Task: estimate the CCSD(T)//ωB97X-D3(BJ) result for the gas-phase dissociation LaH(OMe)2 → La(OMe)2 + H (remark: not checked against measurements).
Answer: energy required to break the bond at T = 0 K 2.75 eV

Task: estimate the rev-vdW-DF2 result for Ni adatom on a freestanding 1T-phase SnSe2 monolayer (remark: not checked against measurements).
Answer: binding energy of the free neutral atom to the sheet (positive if bound) 4.80 eV

Task: estimate the HSE06 result for Cr on B's site in free-standing monolayer h-BN (remark: depends on the cell's size; a hybrid suits the metal reservoir poorly; not checked against measurements).
Answer: formation energy of the neutral defect with respect to body-centered cubic chromium and α-boron 4.58 eV

Task: estimate the HSE06-D3(BJ)//r2SCAN+rVV10 result for the etch step CH2F2(g) → CH2F (on 1 N) + F (on 1 Si) (CH2F2 breaking its C-F bond) on uncovered (0001) surface of beta-phase Si3N4 (cell area 1.50 nm²) (remark: not checked against measurements; the surface is metastable, as it has a lower form).
Answer: reactant adsorption energy (negative if bound) -1.01 eV and product energy relative to the separated reactants -3.34 eV

Task: estimate the r2SCAN+rVV10 result for a slab model of the orthorhombic Pca21 HfO2 (011) surface (free-standing, 8 cation layers) (polar axis along c, 4 H2O adsorbed on each surface per 37 Å² cell) (remark: not checked against measurements).
Answer: mean bond length in cation plane 7 from the P+ surface 2.120 angstrom and mean bond length in cation plane 8 from the P+ surface 2.117 angstrom

Task: estimate the LDA on r2SCAN+rVV10 geometries result for a freestanding (011)-oriented nonpolar Pbcn ZrO2 thin film with a thickness of 3 cation layers (indexed with a = 5.0 Å, b = 5.6 Å, c = 5.2 Å, no adsorbates) (remark: not checked against measurements).
Answer: energy of the parent bulk crystal relative to the bulk monoclinic (P21/c) phase 198.1 meV per cation

Q: What does r2SCAN give for an O vacancy with added N near the interface of amorphous Al2O3 on amorphous InGa3Zn2O8 (0.3 Å into the amorphous InGa3Zn2O8 from interface 1) (remark: one site in one model; the glass itself may hold the carrier; a nearby site is lower; a lower state of another sort isn't counted; includes a wider rearrangement of the stack; the same calculation in HSE06 missed its lab check)?
A: The ε(+4/+3) − E_VBM, a-InGa3Zn2O8 is 0.50 eV and the ε(+3/+2) − E_VBM, a-InGa3Zn2O8 is 0.98 eV.

Task: estimate the HISS result for amorphous gallium zinc oxide (2:1 Ga:Zn) with one O replaced by F (site: O, original bonds: O–Ga 1.80 Å, O–Ga 1.84 Å, O–Zn 2.13 Å) (remark: a learned potential made the glass; not checked against measurements; one site in one model; the ion has left its site, so it's more like an interstitial near a neutral vacancy).
Answer: (+1/-1) thermodynamic transition level below the conduction band edge 0.16 eV

Q: What does r2SCAN+rVV10 give for the reaction C4H9S* + H2 → BuSH + H* at a full inhibitor layer of butanethiol (bound by BuSH + OH* → C4H9S* + H2O; 2.7 per nm²) on a-TiO2 with a surface OH coverage of 4.1 per nm² (surface cell area 1.46 nm²) (remark: this method missed its lab check on layers' densities and losses; one patch of a glass that a learned potential made)?
A: The activation barrier relative to the adsorbed state is 0.95 eV, the transition-state level, with the zero of energy at the separated reactants is 0.85 eV, the reaction energy to the adsorbed products, relative to the separated reactants is 0.73 eV, the overall reaction energy, separated reactants to separated products is 1.77 eV and the energy of desorption of the volatile product is 1.04 eV.

Task: estimate the rev-vdW-DF2//r2SCAN+rVV10 result for the reaction MoO2(acac)2 → C10H13MoO6* + H* (by C-H scission; MoO2(acac)2 = bis(acetylacetonato)dioxomolybdenum) at a full inhibitor layer of acetic acid (bound by AcOH → C2H3O* + O* + ½ H2; 3.9 per nm²) on pristine Mo(110) (surface cell area 1.54 nm²) (remark: not checked against measurements).
Answer: transition-state level, with the zero of energy at the separated reactants 0.86 eV, activation barrier relative to the adsorbed state 3.16 eV, TS energy on the inhibited surface relative to that on the uninhibited surface, each at its best site 6.69 eV and reaction energy to the adsorbed products, relative to the separated reactants 0.37 eV

Q: What does LAK on r2SCAN geometries give for a Zn atom (bonded to 4 O; 3.76 Å from the defect) at an O vacancy holding one H (charge +1; as H on metal; the missing O was bonded to 3 In and 1 Zn; nearest metals Zn at 1.8 Å, In at 2.1 Å, In at 2.4 Å, In at 2.5 Å and Ga at 3.6 Å) in amorphous InGaZnO4 (remark: such values missed their lab check; a learned potential made the glass)?
A: The C_Q(⁶⁷Zn) is 18.6 MHz.

Task: estimate the ωB97X-D3(BJ) result for the reactant complex of the gas-phase abstraction RuCl4 + H → RuCl3 + HCl (doublet) (remark: spin-contaminated).
Answer: Ru-Cl bond length (bond that breaks during the reaction) 2.22 angstrom, bond order (Mayer) of the Ru–Cl bond broken on going from reactants to products 1.10, r(H–Cl) for the bond made in the reaction 2.56 angstrom and H-Cl Mayer bond order (bond formed by the reaction) 0.00

Task: estimate the r2SCAN-D4//PBE0-D3(BJ) result for the gas-phase reaction SiMe3(NiPr2) → SiHMe3 + iPrN=CMe2 (remark: not checked against measurements).
Answer: single-step barrier height in enthalpy at 298 K 303.2 kJ/mol

Q: What does B2GP-PLYP-D3(BJ)//ωB97X-D3(BJ) give for the gas-phase dissociation AlCpCl → AlCl + Cp (remark: not checked against measurements)?
A: The energy required to break the bond at T = 0 K is 1.60 eV.

Task: estimate the r2SCAN+rVV10 result for one Ir atom on free-standing monolayer 1T-ZrS2 with two S vacancies, one in each face and as close as they can be (at the transition state for passing through) (remark: the spin state depends on the k-mesh).
Answer: Hirshfeld spin moment of Ir 0.00 Bohr magnetons and total spin moment M_tot 1 Bohr magnetons

Q: What does harmonic transition-state theory on r2SCAN+rVV10//rev-vdW-DF2 give for Al(CH3)3F* → Al(CH3)2F* + CH3* on Al-terminated γ-TiAl(110) (remark: the same calculation in rev-vdW-DF2 missed its lab check on barriers; the slab's lower magnetic state isn't used)?
A: The base-10 logarithm of the forward reaction rate constant in s⁻¹ at 200 °C is 10.2, the base-10 logarithm of the forward reaction rate constant in s⁻¹ at 300 °C is 10.5, the base-10 logarithm of the forward reaction rate constant in s⁻¹ at 400 °C is 10.7 and the log10 of the reverse rate constant in s⁻¹ at 300 °C, per site at unit coverages is 7.1.